Au [Fm-3m], free-standing 0.55 nm diameter [110] nanowire, 4 atoms per repeat, 300 K, current along the wire | r2SCAN (remark: not checked against measurements) | conductance in the ballistic limit (Fermi energy shifted by -0.2 eV): 2.96 G₀ | conductance in the ballistic limit (Fermi energy shifted by -0.1 eV): 3.00 G₀ | conductance in the ballistic limit (Fermi energy shifted by +0.1 eV): 3.00 G₀ | conductance in the ballistic limit (Fermi energy shifted by +0.2 eV): 3.02 G₀
monoclinic zirconium(IV) oxide [P2₁/c], C substitutional on O paired with a Mg substitutional on Zr, charge +2, at a 3-fold site of O, C1 symmetry, atom: the defect's C, with 2 O, 1 Mg and 2 Zr as neighbours | r2SCAN | on-site IFC along the stiffest principal axis (rest of the lattice fixed): 49.6 eV/Å² | second-largest eigenvalue of the single-atom Hessian (all other atoms frozen): 34.7 eV/Å² | on-site IFC (softest axis, other atoms fixed): 12.0 eV/Å²
m-phase HfO₂(010) film between TiN(001) contacts with 3.7 added oxygen atoms per square nanometer, F on N's site (in the electrode's outer plane; nearest its centre are F at 0.0 Å, Ti at 2.2 Å and Ti at 2.3 Å) in a stack | PBEsol on r²SCAN geometries (remark: atoms' shifts narrowly missed their lab check; one small model of the interface) | initial-state N 1s core-level shift (CLS) in binding energy due to the defect for a single atom at 3.0 Å from its centre (higher in value of 2 inequivalent sites there): 0.05 eV | N 1s ΔBE due to the defect (initial state, single atom, r = 3.1 Å from the defect centre): -0.02 eV | O 1s ΔBE due to the defect (initial state, single atom, r = 3.1 Å from the defect centre): 0.05 eV
e + HfCl(NH₃) → Cl + Hf(NH₃)+ + 2e (dissociative ionization, gas phase) | CCSD(T)//ωB97X-D3(BJ) (remark: not checked against measurements; spin-contaminated) | Eth (thermochemical, 0 K): 10.89 eV
AlAs [F-43m], intrinsic stacking fault on (111), in a short supercell | HSE06 on r²SCAN geometries (remark: the same calculation in r2SCAN missed its lab check on alloys) | fault energy per unit area: 22.5 mJ/m²
CH₃CH(CH₂)CH₃ overlayer on NiAl(110) with both Al and Ni exposed, slab area 0.94 × 10⁻¹⁴ cm² per cell | RPBE//rev-vdW-DF2 (remark: not checked against measurements) | mean reaction energy per adsorbate for forming the adlayer from CH₄(g) and H₂(g), at 1.1 nm⁻²: 3.83 eV | mean reaction energy per adsorbate for forming the adlayer from CH₄(g) and H₂(g), at 2.1 nm⁻²: 3.83 eV | mean reaction energy per adsorbate for forming the adlayer from CH₄(g) and H₂(g), at 3.2 nm⁻²: 3.95 eV | mean reaction energy per adsorbate for forming the adlayer from CH₄(g) and H₂(g), at 4.3 nm⁻²: 4.04 eV | mean reaction energy per adsorbate for forming the adlayer from CH₄(g) and H₂(g), at 5.3 nm⁻²: 4.64 eV
Cr + Kr system (two neutral atoms in free space), lowest electronic state found, relative to the separated-atom limit | scalar-relativistic r²SCAN (remark: not checked against measurements) | pair interaction energy at an interatomic distance of 1.2 Å: 54.03 eV | pair interaction energy at an interatomic distance of 1.3 Å: 36.38 eV | pair interaction energy at an interatomic distance of 1.4 Å: 24.75 eV | pair interaction energy at an interatomic distance of 1.5 Å: 16.95 eV | pair interaction energy at an interatomic distance of 1.6 Å: 11.68 eV | pair interaction energy at an interatomic distance of 1.8 Å: 5.718 eV
low-density a-InGaZnO₄ (ρ = 5.24 g/cm³), O atom (bonded to 2 In and 1 Zn; 3.93 Å from the defect) at interstitial H (charge -1; as H on metal; nearest metals In at 1.9 Å, In at 2.1 Å, Ga at 3.1 Å, Zn at 3.3 Å and Zn at 3.5 Å) | r2SCAN (remark: such values missed their lab check; a learned potential made the glass; usually not the lowest form at this charge) | ¹⁷O quadrupole coupling constant (C_Q): 6.19 MHz | asymmetry parameter η of the electric field gradient tensor: 0.31
bare (110) face of RuAl, Ti atom (in Cl3Ti; bonded to 3 Cl, and to Ru and 2 Al of the surface) of reacted TiCl4 (split into Cl3Ti (on Al and Ru) and Cl (on Al and Ru)), adsorption density 1.00 nm⁻² | PBEsol ΔSCF on r²SCAN+rVV10 geometries (remark: not checked against measurements; other products may be lower; less sure for a transition metal in a compound) | XPS chemical shift of Ti 2p3/2 vs. Ti bonded to 4 Cl in TiCl₄(g) (adsorbate-free surface work function added): -5.15 eV
4H-carborundum [P6₃mc], Be substitutional on Si, Si(h) site, total magnetization 2 μ_B (q = 0) and 1 μ_B (q = -1) | HSE06 (remark: the spin is unsure; such energies were too low in their lab check) | vertical luminescence energy for conduction-band electron capture, initial defect charge 0: 2.32 eV | vertical optical transition energy for hole ionization at q = 0: 0.82 eV
HF-modified H-Si(111) (originally one H on each top Si, 0.9 HF/nm² added), recoil ejection of SiF from the surface, COM kick to SiF along the outward normal, 3 Si-Si bonds to slab, group's Si at depth 1.63 Å from topmost atom, A_cell = 1.15 nm², T = 0 K | HSE06 on r²SCAN geometries (remark: the same calculation in r2SCAN missed its lab check on differences between elements' cohesive energies) | unrelaxed binding energy of SiF (cost of removal as a neutral unit, all atoms fixed): 6.72 eV
gas-phase dissociative ionization e⁻ + MoO2(OEt) → MoO(OEt)⁺ + O + 2 e⁻ | ωB97M-V//ωB97X-D3(BJ) (remark: not checked against measurements) | Eth (thermochemical, 0 K): 13.71 eV
tungsten silicide, step edge parallel to [001] between (110) terraces, C11b structure, unreconstructed, one layer high, from the vicinal (530) surface with terraces 9.1 Å wide, mean over the Si atoms with 6 neighbours within 3.13 Å | PBEsol | atomic shift from the bulk-truncated position perpendicular to the vicinal plane (positive toward the vacuum): 0.01 angstrom | mean bond strain with respect to the bulk crystal: -0.1 %
wurtzite beryllium monoxide, Ni at an interstitial site | HSE06 (remark: a lower state may be missing; a further charge may be stable; this method missed its lab check) | minimum stable charge q_min: -2 e
gaseous PCl2(OtBu) | PBE0-D3(BJ) | permanent dipole moment: 3.06 D | orbital energy of the HOMO: -7.63 eV | calculated HOMO-LUMO separation: 6.93 eV | zero-point vibrational correction: 342.1 kJ mol⁻¹ | standard-state entropy at 298 K: 422 J/(mol K) | ω of the strongest IR band (harmonic): 1039 cm^-1
NHNH adsorbed on the Ir (111) facet | rev-vdW-DF2 (remark: this method missed its lab check on binding energies) | harmonic ΔG_ads at 200 °C, 10 Pa: -0.84 eV | harmonic ΔG_ads at 300 °C, 10 Pa: -0.58 eV | harmonic ΔG_ads at 400 °C, 10 Pa: -0.32 eV